{"compound": "GaPd3Ca2", "space_group": "No. 166", "method": "GGA-PBEsol", "ab-plane ρ × λ [10⁻¹⁶ Ω m²]": 20.85, "ρ_0 × λ (∥ c) [10⁻¹⁶ Ω m²]": 10.32, "Voigt-Reuss-Hill Poisson ratio ν_VRH": 0.326, "speed of sound (longitudinal, polycrystalline) [km/s]": 4.607, "transverse sound velocity v_t of the polycrystalline aggregate [km/s]": 2.341, "θ_D from the mean sound velocity [K]": 296.4}
{"compound": "SnSi2", "space_group": "No. 141", "system": "-0.8% isotropic strain within the (110) plane", "method": "PBEsol0", "calculated E_g [eV]": 1.12}
{"compound": "ordered Sn0.25Ge0.25Si0.5O2", "space_group": "No. 10", "method": "DFT-LDA", "electron effective mass [m0]": 0.32}
{"compound": "BeCl2", "space_group": "No. 122", "method": "PET-OMat-S (machine-learned potential)", "isotropic average of the lattice thermal conductivity tensor at 300 K [W/mK]": 4.169, "lattice thermal conductivity κ_⊥ (normal to c) at 300 K [W/mK]": 3.940, "lattice thermal conductivity κ_L along c at 300 K [W/mK]": 4.628, "κ_l,avg (300 K, no isotope scattering) [W/mK]": 4.266}